Simulation summary

We ran HSE06 ΔSCF on r²SCAN geometries on a nearest-neighbor B_{N}–Si_{B} pair in hexagonal BN (at the measured lattice, charge -1, atom: Si with 2 N at 1.69 Å and 1 B at 1.75 Å, part of the defect) (remark: such values missed their lab check; the frozen core may make Si's shifts 10 to 20% too large) and found that its core-level Si 2p binding-energy shift (relative to Si on B's site at charge +1) is -4.36 eV. When oxygen-deficient antipolar Pbca ZrO2 with cation fractions of 6.25% Al and 3.12% Si compensated by vacancies at 1.56% of the oxygen positions (0 GPa, Zr29Al2SiO63 quasirandom supercell, single configuration) is calculated with r²SCAN+rVV10 (remark: not checked against measurements), the shortest edge of the pseudocubic cell is 5.028 Å, the middle edge of the pseudocubic cell is 5.067 Å and the longest edge of the pseudocubic cell is 5.199 Å. We ran rev-vdW-DF2//r²SCAN+rVV10 on CO2 precursor or reactant on an unpassivated monoclinic HfO2(001) surface (molecular adsorption, coverage 0.95 nm⁻²) (remark: the surface is metastable, as it has a lower form) and found that its adsorption energy (negative if bound) is -1.85 eV. We ran HSE06 on r²SCAN geometries on an O atom (bonded to 3 Ga; to 2 Ga and 1 Zn without the defect; 2.44 Å from the defect) at an O vacancy (charge +2; the missing O was bonded to 1 Ga and 2 Zn; nearest metals Zn at 1.9 Å, Ga at 2.2 Å, Zn at 2.6 Å, Ga at 3.2 Å and Ga at 3.9 Å) in amorphous Ga-Zn oxide (Ga:Zn = 1:2) (remark: such values missed their lab check; a learned potential made the glass; includes a lasting rearrangement of the glass) and found that its quadrupole coupling C_Q of ¹⁷O is 5.51 MHz. When the reaction SiH2Cl2(g) → SiH2Cl* + Cl* (dissociative adsorption; SiH2Cl goes to the N atom and Cl to the Al atom) at two bonded surface atoms (bare Al and bare N) on clean AlN(11-20) slab (simulation box cross-sectional area: 1.07 nm2) is calculated with r²SCAN+rVV10 (remark: its k-points omit Γ, so the gap may be too wide), the highest occupied level of the slab (before the step, relative to vacuum) is -6.06 eV and the lowest unoccupied level of the slab (before the step, relative to vacuum) is -2.03 eV. When the reaction MoHCp(CO)3* + H* → MoH(CO)3* + CpH* on Mo(110) precovered with 11.4 H per nm² (slab area 1.75 × 10⁻¹⁴ cm² per cell) is calculated with rev-vdW-DF2 (remark: this method missed its lab check on clean surfaces' barriers; the barrier may be far too high, as the path may not begin at the reactant's lowest pose; the path's real top is probably higher; only an estimate, as no saddle converged; the clean surface's cell may differ in width; the clean surface's value is doubtful), the energy of the transition state less that on the clean surface, both relative to the gas is 1.72 eV. When the etch step (*Ge)(*GeH)2GeH + CF2(g) → (*Ge)(*GeH)GeH-CF2-*GeH (CF2 inserting into the Ge-Ge chain bond) on hydrogen-terminated germanium (110) with one Ge-H bond per top-layer atom (simulation box with 1.36 nm² in-plane area) is calculated with r²SCAN+rVV10 (remark: its k-points omit Γ, so the gap may be too wide), the highest occupied level of the slab (before the step, relative to vacuum) is -4.97 eV and the lowest unoccupied level of the slab (before the step, relative to vacuum) is -2.84 eV. We ran r2SCAN meta-GGA on an O atom (bonded to 3 Ga; 3.44 Å from the defect) at interstitial H (charge -1; as H on metal; nearest metals Ga at 1.5 Å, Ga at 2.6 Å, Ga at 2.6 Å, Ga at 2.7 Å and Ga at 3.4 Å) in Ga2O3 in the amorphous state (remark: not checked against measurements; a learned potential made the glass; usually not the lowest form at this charge; without the cell's charged background, about 0.2 eV higher per unit of positive charge; with the core hole its sign may differ) and found that its initial-state O 1s binding-energy shift (relative to its element's mean in the defect-free film) is 0.24 eV and its initial-state O 1s binding-energy shift (relative to the same atom without the defect) is -0.01 eV. We ran TASK on an O vacancy in the interfacial region of orthorhombic Hf0.5Zr0.5O2(100) on amorphous Al2O3 (site in the amorphous Al2O3 film, 5.1 Å off interface 1, CN = 3 (Al)) (remark: one site in one model; a nearby site is lower; a lower state of another sort isn't counted; a lower structure may be missing; the same calculation in HSE06 missed its lab check) and found that its effective correlation energy U (charge +1) is -1.49 eV. We ran spin-polarized r²SCAN+rVV10 on geometries relaxed without spin on a shorted capacitor of polar (Pca21) ZrO2 (001) between Ti-ended TiN(111) electrodes (8 cation planes thick, rock-salt TiN strained to fit the film, abrupt single-domain model, polarization counted from cubic fluorite, with 1/2 O added and 1/2 H added for each outermost cation at its top interface, at the bottom electrode) (remark: the same calculation in r2SCAN+rVV10 missed its lab check; a band edge is near the Fermi level in r2SCAN+rVV10, so carriers may spill into the film; electrons in the film probably pin an interface's barrier; includes any change in the interface's bonding) and found that its change in the electron barrier on polarization switching (pointing away from the electrode minus toward it) is 0.63 eV. When the reaction Ir(acac)(CO)2* → Ir(acac)(CO)* + CO* on Ir(211) precovered with 1.6 acac per nm² (1.82 nm² cell, acac: acetylacetonate) is calculated with r²SCAN+rVV10//rev-vdW-DF2 (remark: the same calculation in rev-vdW-DF2 missed its lab check on clean surfaces' barriers; the layer has a lower arrangement that the search missed; the layer rearranges into a higher form than its reference, and a lower one may exist; the search may have missed a lower arrangement of the layer), the energy of the transition state relative to the gas-phase reactant is -4.07 eV and the energy of the transition state less that on the clean surface, both relative to the gas is 1.02 eV. When Ni interstitial in a-SrTiO3 (q = +3, midgap Fermi level, mean over the most stable site in each supercell) is calculated with r2SCAN meta-GGA (remark: not checked against measurements; a learned potential made the glass), the solution energy (against bulk Ni) is 1.37 eV and the solution energy (against a free Ni atom) is -3.22 eV. When an O vacancy near the interface of a-HfO2 on ML MoS2 (site in the amorphous HfO2 film, 5.0 Å off interface 2, CN = 3 (Hf)) is calculated with HSE06+D3(BJ) (remark: one site in one model; one charge is only metastable; the defect moves or rebonds away from this site; not converged with the cell's size; a lower structure may be missing; this method missed its lab check; includes rebonding), the vertical level above valence band of monolayer MoS2 (charge +1 to +2) is 0.99 eV and the mass-weighted displacement ΔQ between the charge states (+2/+1) is 17.9 amu^½ Å. When the ligand redistribution WCl5(g) + GeH4(g) → WHCl4(g) + GeH3Cl(g) is calculated with transition-state theory with Eckart tunneling on r²SCAN-D4//ωB97X-D3(BJ) (remark: not checked against measurements; strong spin-orbit coupling is left out), the log10 of the rate constant in cm³ molecule⁻¹ s⁻¹ (100 °C, high-pressure limit) is -24.3, the log10 of the rate constant in cm³ molecule⁻¹ s⁻¹ (200 °C, high-pressure limit) is -22.0, the log10 of the rate constant in cm³ molecule⁻¹ s⁻¹ (300 °C, high-pressure limit) is -20.4 and the log10 of the rate constant in cm³ molecule⁻¹ s⁻¹ (400 °C, high-pressure limit) is -19.3. We ran ωB97X-D3(BJ) on gaseous GeCl2(CO)⁻ (doublet, in loosely held pieces, anion of: carbonyldichlorogermanium) and found that its zero-point energy is 0.204 eV, its lowest harmonic wavenumber is 18 cm-1 and its highest harmonic wavenumber is 2223 cm-1. We ran HSE06 hybrid DFT on a nearest-neighbor Ca_{Al}–Hf_{Al} pair in corundum (Al2O3) (charge +1, spin 1/2, about C1 symmetry, nucleus: O with 4 Al at 1.87 to 2.18 Å and 1 O at 2.12 Å, with the most spin) and found that its net p spin on the atom (in its PAW sphere) is 0.415 electrons.